DFT-PBE run on (010) monoclinic Li₂GaAlO₄ surface [C2/m], film thickness 4.3 Å finished: electron affinity = 3.42 eV
MACE-MPA-0 (machine-learned potential) run on (11-20) rhombohedral TiNbC₂ surface [R-3m], film thickness 9.3 Å finished: surface energy = 2.93 J/m²
PBE+D3(BJ) run on monoclinic Sb₂AsPO₈ [Pm] (remark: doubtful) finished: mean distance from As to its 4 nearest neighbours = 1.716 Å
PBE+D3 run on 4H-tin disulfide, freestanding sheet, 3 layers thick finished: electron affinity = 5.32 eV [expt.: SnS2 (P-3m1): electron affinity 4.2 eV]
DFT-PBE run on (110) tetragonal CsTlClBr surface [P4mm], film thickness 6.9 Å finished: ionization potential = 5.21 eV
BLYP run on Co2CrSi [Fm-3m], (110) surface, 4.0 Å film finished: density of states within about 0.2 eV of the Fermi level = 1.201 states/eV per atom, spin polarisation near the Fermi level = 47.81 %, largest spin moment on one atom = 2.592 μB
SevenNet-0 (machine-learned potential) run on monoclinic magnesium metavanadate (MgV₂O₆) [C2/m], (010) surface plane, film thickness 5.2 Å finished: surface energy = 0.35 J/m²
GFN1-xTB (tight binding) run on triclinic AlInGa₆N₈ [P1] finished: energy of mixing from InGa3N4 and AlGa3N4 in the Cm structure = -11.36 meV/atom
DFT-PBE run on PtF4 [Fdd2], (010) surface, 9.6 Å film finished: work function = 8.21 eV
DFT (LDA) run on triclinic Rb₄B₄Se₉S₃ [P1] finished: energy of formation = -0.63 eV per atom
DFT-PBE run on rhombohedral ferric oxide (Fe₂O₃) [R-3c], (0001) surface plane, film thickness 8.9 Å (remark: doubtful) finished: surface energy = 1.14 J/m² [expt.: Fe2O3 (R-3c): mean surface energy 1.35 J/m² (300 K)]
HSE06@PBE run on monoclinic BiSbSeTe₂ [C2/m], freestanding sheet, layer count 1 finished: theoretical band gap = 1.16 eV
MS2 run on calcium fluoride (CaF₂), slab cut parallel to the (111) plane, thickness ≈ 9 Å finished: electron affinity = 1.18 eV
DFT-PBE run on BaSrTiSnO6 [I-4] (remark: doubtful: it includes the strain energy of another functional's geometry) finished: energy of mixing from Sr2TiSnO6 and Ba2TiSnO6 in the I4/m structure = 9.512 meV/atom
DFT-PBE run on tetragonal Si₂GeC [P-4m2] finished: volume = 15.4 Å³ per atom
SevenNet-l3i5 (machine-learned potential) run on (010) orthorhombic Ba₂CuO₃ surface [Immm], film thickness 4.1 Å finished: surface energy = 0.50 J/m²